Simulation summary

When ordered LiSe₀.₇₅S₀.₂₅ (P3m1) is calculated with HLE16, the hole mass (harmonic mean over directions) is 1.170 m_e.
When MgZnO2 (P4/mmm) is calculated with RPA@r2SCAN, the formation energy is -2.35 eV per atom.
When Cu₆AsN (Fm3̄m) is calculated with BLYP, the formation energy is 0.35 eV per atom.
We ran r2SCAN meta-GGA on MgInAlSe₄ (I4̄) (+1.5% biaxial (110) strain at constant perpendicular cell length) and found that its mean distance to the nearest neighbour is 2.462 Å, its shortest distance from In to its first shell of neighbours is 2.612 Å and its longest distance from In to its first shell of neighbours is 2.618 Å.
We ran DFT (PBEsol) on MgZnGeO4 (Imma) and found that its transverse speed of sound in a polycrystal is 3.939 km/s and its elastic Debye temperature is 600.6 K.
We ran r2SCAN+D4 on ordered Cs₁.₅KLi₀.₅Sb (R3̄m) (remark: doubtful) and found that its hole mass (harmonic mean over directions) is 1.494 m_e.
When TaB₄ (P6₃/mmc) is calculated with HSE06 hybrid DFT, the computed band gap is 0.00 eV.
We ran HSE06 hybrid DFT on Ag2SiTe3 (C2/c) and found that its density is 5.412 g/cm³, its mean distance to the nearest neighbour is 2.604 Å, its lattice constant a is 12.54 Å, its lattice constant b is 8.127 Å, its lattice constant c is 7.617 Å and its β of the conventional cell is 97.83 °.
We ran HSE06 hybrid DFT on Cu₄P (I4/m) (using the Cu₄As cell parameters) (remark: without LO-TO splitting) and found that its highest zone-center phonon is 183 cm⁻¹.
When LuCuO₂ (R3̄m) is calculated with DFT (PBEsol), the elastic constant C33 is 319.1 GPa, the elastic constant C44 is 13.89 GPa and the Poisson's ratio (Hill average) is 0.373.
When CdZrO3 (Pnma) (on the lattice of CaZrO3) is calculated with HSE06 hybrid DFT, the computed smallest direct gap is 3.985 eV.
We ran rigid-ion Morse (force field) on Sr₂Mg₃O₅ (Immm) (uniaxial strain ∥ [001]: +0.8%) and found that its volume is 13.1 Å³ per atom.